Ruddlesden-Popper phase Sr5Ti4O13, (001) film clamped to the lattice of LaNiO3, space group Ccce, the ideal Ruddlesden-Popper cell's axes a ≤ b, single domain at 0 K and fixed strain / r²SCAN+rVV10 with PBEsol's Born charges and ε∞ (remark: this method missed its lab check) / large-signal ε_r (E ⊥ film plane, ±1 MV/cm) 75.9 / induced out-of-plane polarisation at a field of 1 MV/cm 6.64 μC/cm² / energy stored per unit volume at a through-thickness field of 1 MV/cm 3.26 J/cm³
4H-SiC:Mg (P63mc, 1.56% of C sites, [Mg] = 7.6×10²⁰ cm⁻³), neutral dopants in a periodic supercell, hexagonal site with 4 Si neighbours, lattice fixed at the undoped host's r2SCAN values, site symmetry m, without spin-orbit coupling / TASK on r²SCAN geometries (remark: not checked against measurements; another form is close in energy, and other methods may prefer it) / spin-down (minority) shift on doping of the lowest branch of the split conduction band edge -1.564 eV / spectral weight of the lowest level of the split conduction band edge (minority spin) 9 % / dopant-induced shift ΔE of the second-lowest sublevel of the minority-spin conduction-band edge 0.037 eV / spectral weight of the next-to-lowest minority-spin level formed by the splitting of the bottom of the conduction band 58 % / ΔE on doping of the third-lowest level into which the CB edge splits, minority spin 0.229 eV / spectral weight of the third-lowest component of the split conduction band edge, spin minority 7 %
reaction AlH3(N(CH3)3)* → AlH2(N(CH3)3)* + H* on Mo(110) precovered with 2.3 acac per nm², 1.75 nm² cell, acac: acetylacetonate / rev-vdW-DF2 (remark: this method missed its lab check on clean surfaces' barriers; the layer has a lower arrangement that the search missed; the clean surface's cell may differ in width) / change in transition-state energy from the clean surface, with both energies relative to the gas 0.60 eV
HfF4 (amorphous), ligand transfer F* + CCl4 → Cl* + CFCl3, which hands Cl to a top Hf atom (originally bonded to 6 F), 1.39 nm² supercell / r²SCAN+rVV10 (remark: one site of one small amorphous model) / zero-point correction to the adsorption energy before reaction 0.02 eV / zero-point energy correction to the reaction energy, from separated reactants to separated products 0.03 eV
Cu growth on Cu(111) by thermal ALD with alternating pulses of Cu(acac)2 and N2H4, doses: 10 Pa for 2 s then 100 Pa for 10 s, with 5 s purges, acac: acetylacetonate / a mean-field microkinetic model on rev-vdW-DF2 (worse than guessing on published processes) (remark: this model missed its lab check; the precursor already loosens a ligand as it lands; the model has no sink for the precursor's carbon, so any that stays limits growth; no growth of Cu; that may be false, as this functional puts deposition too far uphill; not yet steady; deposition starts late, within 200 more cycles) / net growth per cycle of copper at a deposition temperature of 100 °C 0.080 atoms/nm²
amorphous ternary oxide containing indium and zinc in a mole ratio of 1 to 1, O atom (bonded to 1 In and 3 Zn at 1.89 to 2.14 Å), quenched sample no. 7, free of defects / LAK on r²SCAN geometries (remark: such values missed their lab check; a learned potential made the glass) / C_Q (e²qQ/h) of ¹⁷O -2.28 MHz
vacancy of Mo beside O on Te's site in free-standing monolayer 2H-MoTe2 / rev-vdW-DF2 (remark: a lower bound, as the guest's own compounds aren't counted; not checked against measurements) / energy of formation when neutral, molybdenum-rich, taking oxygen from O2 gas 1.10 eV / energy of formation when neutral, tellurium-rich, taking oxygen from O2 gas 0.83 eV
zinc-blende SiGe in F-43m, Pd on Si's site, an ordered alloy, charge +1, spin 1/2, about C3v symmetry, nucleus: Ge with 3 Si at 2.39 to 2.42 Å and 1 Pd at 2.45 Å, 4.06 Å from the atom with the most spin, mean of 3 alike / DD-PBE0 on HSE06 geometries (remark: sensitive to the k-mesh; rough, as it's sensitive to the k-mesh; the isotropic part lacks core polarization) / a_iso(⁷³Ge) -4.30 MHz / ⁷³Ge axial hyperfine parameter b (defined by A∥ = a + 2b) -1.60 MHz